Calculated properties

compound & space group & case & method & remark & result & experiment \\
\hline
Ba2AlGa3O8 & P1 & - & GGA-PBEsol & - & volumetric mass density 4.910 g/cm³; mean nearest-neighbour (NN) spacing 1.930 angstrom; cell parameter a 5.284 angstrom; b 5.312 angstrom; lattice parameter c 8.855 angstrom; mean bond length at the Al site for 4-fold coordination 1.768 angstrom & - \\
wurtzite BeO & P6$_3$mc & shear strain of +1.8% between the [11-20] and [0001] directions & GGA-PBEsol & without LO-TO splitting & highest-frequency Γ mode without LO–TO splitting 872 1/cm & unstrained BeO (bromellite, P63mc): highest zone-centre phonon = 1097 cm⁻¹ (Raman) \\